DFT (PBE) gives the zirconium lead sulfide ZrPbS (P4/nmm, no. 129) a DOS at EF of 0.359 states/eV per atom. DFT (r2SCAN) predicts that the hafnium tin selenide HfSnSe₄ (P2/m, no. 10) has a DOS at EF of 0.162 states/eV per atom.